Calculated properties

monoclinic Sr3SnSe2S2 [Cm, No. 8] by r2SCAN => magnetic moment 0.0 μB per atom
monoclinic Ca3B2C4N4 [C2/m, No. 12] by r²SCAN+rVV10 => ε(0) 12
LiGeON [Pca21] by PBE0 => average volume per atom 11 Å³ per atom
rhombohedral PtSn3SiO4 [R3m, No. 160] by r²SCAN+rVV10 => heat of formation -1.8 eV/atom